Calculated properties

- thallium(I) fluoride-I, two-dimensional (2D) nanosheet, 4 layers: DFT (PBE) electron affinity 2.41 eV